DFT results

sodium actinium telluride (NaAcTe2) (R-3m)
functional: DD-r2SCANH
calculated electronic band gap: 2.9 eV